DFT results

| compound | symmetry | method | direct absorption onset at α = 1 μm⁻¹ [eV] | computed energy difference ΔE (absorption onset minus band gap) [eV] | direct absorption onset at α = 10 μm⁻¹ [eV] | α at 589 nm (direct transitions only) [per μm] | η_max of an ideal 0.5 μm thick solar cell (direct transitions only) [%] |
|---|---|---|---|---|---|---|---|
| Li2VF5 | C2/c | r²SCAN+U shifted to the HSE06 gap | 6.30 | 2.55 | 7.14 | 0.00 | 0.1 |